{"compound": "Li5Cl4Br", "space_group": "Immm", "system": "neutral Cl interstitial, 30-atom cell", "method": "HSE06@PBE", "calculated largest gap near EF [eV]": 4.296, "calculated HOMO-LUMO energy gap ΔEHL [eV]": 1.655, "net magnetic moment of the simulation cell (spin only) [μB]": 1, "maximum site-projected spin moment [μB]": 0.214}